First-principles data

Task: estimate the PBE0-D3(BJ)//ωB97X-D3(BJ) result for the reactant complex of the gas-phase abstraction Ni(tmeda)Cl2 + Cl → Ni(CH3N(CH3)CH2CHN(CH3)CH3)Cl2 + HCl (doublet; tmeda: tetramethylethylenediamine) (remark: not checked against measurements; spin-contaminated).
Answer: relative enthalpy at 298 K (vs. separated reactants) -90.6 kJ mol⁻¹

Task: estimate the rev-vdW-DF2 result for Al(iPr-amd)(CH₃)(ads) → Al(CH₃)(ads) + iPr-amd(ads) on NiAl(100) with Al termination (iPr-amd: N,N'-diisopropylacetamidinate) (remark: DFT didn't follow the whole path).
Answer: aluminum-nitrogen distance in the activated complex (bond being broken) 3.07 angstrom, absolute value of the transition-state imaginary frequency, frozen slab 72 cm-1 and ZPE difference between transition state and initial state -0.04 eV

Q: What does ωB97X-D3(BJ) give for the product complex of the gas-phase ligand exchange NbH2F3 + AlH3 → NbH3F2 + AlH2F (singlet)?
A: The d(Al–F) for the bond formed by the reaction is 1.78 angstrom and the Mayer bond order of the Al–F bond formed in the reaction is 0.67.

Task: estimate the HSE06 result for Mg replacing Ga complexed with Cd replacing Ga in wurtzite gallium nitride (charge -1, spin 1/2, about Cs symmetry, nucleus: N with 2 Ga at 1.91 Å, 1 Mg at 2.05 Å and 1 Cd at 2.25 Å, with the most spin).
Answer: integrated p spin density inside the atomic PAW sphere 0.430 electrons

Q: What does RPBE give for Co substituting for Rh at the Σ3 (112)[1-10] symmetric tilt grain boundary in CsCl-type RhAl (one solute atom per 0.87 nm²) (remark: not checked against measurements)?
A: The solute segregation energy to the energetically preferred site from a substitutional site in bulk RhAl (negative if bound) is -0.05 eV.

Q: What does r2SCAN+rVV10 give for NH₂ on hydroxylated α-Al₂O₃ (11̄02) with 4.1 on-top OH and 4.1 bridging OH groups per nm² (0.82 intact molecules per nm²) (remark: not checked against measurements)?
A: The adsorption energy, defined as E(adsorbate/surface) − E(surface) − E(free adsorbate) is -1.78 eV.

Q: What does RPBE//rev-vdW-DF2 give for CHNH₂(a) → NH₂(a) + CH(a) at the Si-terminated Mo₅Si₃(110) surface (remark: not checked against measurements)?
A: The ΔE of reaction with adsorbates at infinite separation is -0.99 eV.

Task: estimate the RPBE//r2SCAN+rVV10 result for the reaction Ga(NH2)* + 2 F* → Ga vacancy + GaF2(NH2)(g) at a top Ga atom (originally bonded to 3 F and 2 O) on surface-fluorinated β-Ga₂O₃(010), 11.6 F nm⁻² (A = 1.37 nm² per surface cell) (remark: not checked against measurements; the surface is metastable, as it has a lower form).
Answer: energy change on desorption of the etch product 2.88 eV